Simulation summary

We ran r²SCAN+rVV10 on monoclinic ordered ZnTe0.5S0.5 (space group Cm, no. 8) and found that its volume is 23.4 Å³ per atom.